{"formula": "Ag2AuSb4", "sg": "C2/m, monoclinic", "case": "(001)-plane biaxial strain: +1%", "xc": "TM", "calculated band gap [eV]": 0.0}
{"formula": "La2Pd3CuIn4", "sg": "P-4m2, tetragonal", "case": "using the La2Pd3CuAl4 cell parameters", "xc": "r²SCAN", "calculated band gap [eV]": 0.0}
{"formula": "C10H9N3", "sg": "P-1, triclinic", "case": "1 GPa", "xc": "HSE06+D3", "calculated band gap [eV]": 3.5}
{"formula": "W2Nb", "sg": "Cmcm", "xc": "HSE06", "calculated band gap [eV]": 0.0}